DFT results

When Ni_i at the core of the undissociated 60° dislocation in Si [#227] (Burgers vector 1/2⟨110⟩, line along ⟨110⟩, glide plane (111), core structure: glide set, with a 5/7 ring and its core atoms paired along the line, one defect per 15.4 Å of line) is calculated with r²SCAN, the distance from Ni to its nearest atom (at the core, charge 0) is 2.25 Å, the Löwdin charge of Ni (at the core, charge 0) is 0.55 e, the distance of its best site from the core's centre (charge 0) is 3.6 Å and the excess Voronoi volume of its best site in the clean core (charge 0) is 1.5 %.

When nickel interstitial at the Ga-core Lomer edge dislocation in GaAs [#216] (Burgers vector 1/2⟨110⟩, line along ⟨110⟩, glide plane (001), core structure: 5/7 ring, one defect per 16.0 Å of line) is calculated with r²SCAN (remark: the crystal between the cell's cores is strongly sheared), the distance from Ni to its nearest atom (in the bulk, charge 0) is 2.39 Å, the Löwdin charge of Ni (in the bulk, charge 0) is 0.48 e and the relaxation volume (in the bulk, charge 0) is 7.4 Å³.

We ran r²SCAN on Ni interstitial in a-Ta2O5 (q = +3, average of the lowest-energy sites of the cells) (remark: this method missed its lab check; a learned potential made the glass) and found that its distance from Ni to its nearest atom is 1.80 Å.